Calculated properties

delta-Al3Pd2 (shear strain of +3.38% between the [0001] and [11-20] directions) was studied in EAM (force field), where its ΔE vs. the undeformed cell equals -0.858 meV per atom and its shearing stress equals -0.421 GPa.

Sc2S (P63mc) was studied in PBEsol, where its density of states within about 0.2 eV of the Fermi energy equals 0.883 states/eV per atom.

Within r2SCAN, Mo5TiGe2 (P-4m2, #115) (at p = 4 GPa) is found to have an a-axis lattice constant of 4.937 angstrom, a lattice parameter c of 4.867 angstrom, a volumetric mass density of 9.421 g/cm^3, an avg. NN distance rNN of 2.517 angstrom, a min. Mo–1NN distance of 2.433 angstrom and a longest Mo bond length in the first coordination shell of 3.024 angstrom.

Within N12, MgNi8 (I4/mmm) (spins ferromagnetic) is found to have a density of states within about 0.4 eV of the Fermi energy of 1.562 states/eV per atom, a DOS spin polarization near EF of -42.09 % and a maximum local spin moment of 0.440 Bohr magnetons.

Within r2SCAN, NpH2 (Fm-3m, #225) (remark: not the ground state) is found to have an atomic volume of 11.9 Å³/atom.

Within PBEsol, K4Au2PBi (Amm2) is found to have an atomic volume of 31.3 Å³/atom.

Within SevenNet-0 (machine-learned potential), CrWSi4C6 (P3m1, #156) is found to have a polycrystalline shear modulus in the Voigt-Reuss-Hill approximation of 73.22 GPa, a VRH Young's modulus of 196.5 GPa, a stiffness matrix element C11 of 294.5 GPa, a stiffness matrix element C12 of 137.3 GPa, a stiffness matrix element C13 of 158.1 GPa and a stiffness matrix element C33 of 391.8 GPa.

Within PET-OMat-S (machine-learned potential), NiRbCsCl5 (Imm2, #44) is found to have a ΔHf of -1.46 eV per atom.